First-principles data

crystal; symmetry; theory; states at the Fermi level [per eV per atom]
La-Ru-Rh compound La2RuRh3; P63/mmc, no. 194; r2SCAN meta-GGA; 0.48
La3CoIn3Ge2; P-62m; r2SCAN meta-GGA; 0.32
Au2SiTe3; Imm2, no. 44; r²SCAN+rVV10; 0.18
Y4GeTe3; I4/mmm, no. 139; r²SCAN+rVV10; 0.37
Ta-Ru-Zn compound Ta4Ru5Zn; P4/mmm, no. 123; r2SCAN meta-GGA; 0.62
Ag-Zn-Ga compound AgZn2Ga3; Fddd, no. 70; r2SCAN meta-GGA; 0.27
HfTa3Cr8; P3m1; r2SCAN meta-GGA; 0.64
La3AuGe2 (lanthanum gold germanide); Pnma, no. 62; r2SCAN meta-GGA; 0.48
BaPt2Ge2 (barium platinum germanide); C2/m, no. 12; r2SCAN meta-GGA; 0.31
Ta-Ag-Au compound TaAgAu2; P4/mmm, no. 123; r2SCAN meta-GGA; 0.54
V-Rh-Pt compound VRhPt14; P4/mmm, no. 123; r2SCAN meta-GGA; 1.30
V-Al compound VAl; Cmmm, no. 65; r2SCAN meta-GGA; 0.37
Sc-Zn-In compound Sc11Zn4In9; Cmmm, no. 65; r2SCAN meta-GGA; 0.51
AgPd4Te8; F-43m; r²SCAN+rVV10; 0.54
Sr2PtAl; R3m; r²SCAN+rVV10; 0.79
Hf-Pt-Al compound Hf2PtAl3; R-3m, no. 166; r2SCAN meta-GGA; 0.35
SrFeRhGe2 (strontium iron rhodium germanide); I-4m2, no. 119; r2SCAN meta-GGA; 0.39
CaYRu2Si2 (calcium yttrium ruthenium silicide); P4mm, no. 99; r2SCAN meta-GGA; 0.53
Sc3MnB7 (scandium manganese boride); Cmcm, no. 63; r2SCAN meta-GGA; 0.30
Hf2N; R-3m; r2SCAN meta-GGA; 0.44
cubic TiS2; Fd-3m; r2SCAN meta-GGA; 0.025
Sr3Pt4Si2; C2/m; r2SCAN meta-GGA; 0.35
Ti-Ag-In compound Ti4AgIn; Cmmm, no. 65; r2SCAN meta-GGA; 0.58
Mo4GaSiC2; P-6m2, no. 187; r2SCAN meta-GGA; 0.51